{"compound": "cubic BN", "system": "C incorporated on the B sublattice neighboring C incorporated on the B sublattice, defect charge 0, point group C2v", "method": "HSE06 at r2SCAN's lattice", "mean distance from C to 3 N neighbours (for the other of the defect's two C) [Å]": 1.467, "mean distance from C to 3 N neighbours (for one of the defect's two C) [Å]": 1.467}